[PBEsol] MnVSrP2 (I-4m2) (remark: doubtful): lattice parameter along the a axis = 3.759 Å, unit cell dimension c = 12.29 Å, density = 4.885 g/cm^3, avg. NN distance rNN = 2.495 Å
[r2SCAN] SnGe2SeTe2 (Cm): lattice parameter along the a axis = 18.66 Å, b lattice parameter = 4.206 Å, unit cell dimension c = 4.382 Å, density = 5.852 g/cm^3, avg. NN distance rNN = 2.744 Å, angle β between the conventional lattice vectors a and c = 99.27 degrees
[r2SCAN] Al2GaIn5N2P6 (Cm), -2% [001] uniaxial strain: lattice parameter along the a axis = 25.68 Å, b lattice parameter = 3.927 Å, unit cell dimension c = 6.629 Å, density = 4.542 g/cm^3, avg. NN distance rNN = 2.286 Å, shortest In–neighbor distance in the first coordination shell = 2.167 Å
[PBE+U] double perovskite ReMnBa2O6: lattice parameter along the a axis = 8.259 Å; vs observed: a = 8.187 Å (rock-salt-ordered double perovskite)